{"compound": "FeCo3Si2", "space_group": "C2/m", "system": "at 5 GPa", "method": "r2SCAN", "net magnetic moment μ [μB/atom]": 0.9}
{"compound": "Pb2ZnGe2O7", "space_group": "P-421m, No. 113", "system": "at 3 GPa", "method": "r2SCAN", "volume [Å³ per atom]": 15}
{"compound": "AuCd-type MoPt", "system": "-0.5% uniaxial strain along [100]", "method": "r2SCAN", "volume [Å³ per atom]": 15}
{"compound": "Cr3Au5", "space_group": "Cmmm, No. 65", "system": "at 6 GPa", "method": "GAM", "remark": "not the ground state", "DOS near EF (about ±0.2 eV) [states/eV per atom]": 0.481, "spin polarisation in the vicinity of the Fermi level [%]": 20.12, "maximum local spin moment [μB]": 3.759}
{"compound": "VNi2Zn3", "space_group": "P4/mmm, No. 123", "method": "PBEsol", "bulk modulus [GPa]": 168}
{"compound": "C10H8N2S2", "space_group": "P21/c, No. 14", "system": "at 0.5 GPa", "method": "GW (G0W0@r²SCAN)", "theoretical bandgap [eV]": 4.8}
{"compound": "Fe2InSi", "space_group": "P4/mmm, No. 123", "system": "spins alternating (110) planes", "method": "TM", "volume [Å³ per atom]": 12}
{"compound": "RhNiAl", "space_group": "P3m1, No. 156", "method": "HSE06", "remark": "doubtful", "net magnetic moment μ [μB/atom]": 0.3}